- ordered PbS0.2Se0.8 [No. 12]: GAM formation energy -0.4 eV per atom
- HfTiNS [No. 164]: LDA (remark: doubtful: it includes the strain energy of another functional's geometry) formation energy -1.9 eV per atom
- InB3N4 [No. 115]: MACE-MPA-0 (machine-learned potential) formation energy -0.5 eV per atom
- Rb2SbF5 [Cmcm]: r2SCAN+SOC (remark: doubtful: it includes the strain energy of another functional's geometry) formation energy -2.8 eV per atom
- CsSnSe3 [No. 2]: rSCAN (remark: doubtful: it includes the strain energy of another functional's geometry) formation energy -0.8 eV per atom
- ScAg5Si [P4/mmm]: HSE (remark: doubtful: it includes the strain energy of another functional's geometry) formation energy 0.1 eV per atom
- NaZrAsO5 [No. 15]: r²SCAN formation energy -2.4 eV per atom
- Mg3YZn4 [No. 123]: r²SCAN formation energy -0.2 eV per atom
- Rb2CaBrClI2 [No. 71]: GGA-PBEsol formation energy -1.9 eV per atom
- MgMo2Si2 [No. 127]: PET-OMat-S (machine-learned potential) formation energy -0.3 eV per atom
- ordered InP0.25As0.5Sb0.25 [No. 160]: MS0 formation energy -0.2 eV per atom
- CaB2SnO6 [No. 167]: HSE formation energy -2.5 eV per atom